formula, symmetry, functional, DOS within ~0.2 eV of EF [states/eV per atom]
titanium palladium germanide TiPdGe, P-62m, PBEsol, 0.549